{"formula": "aqueous-phase [Ru(C2H3O3)(H2O)4]2+", "case": "octahedral, doublet, ligand bound by 1 alcohol OH and 1 carboxyl O, protonated at coordinated alcohol O; ligand, in any protonation state: glycolate", "xc": "ωB97M-V/SMD//B3LYP-D4 with no outer waters", "Ru-O(carboxyl) bond order (Wiberg)": 0.56, "Wiberg bond order from Ru to the ligand's alcohol OH": 0.34, "minimum Ru–water Wiberg bond order": 0.34, "greatest Ru–Ow Wiberg index among the water ligands": 0.39}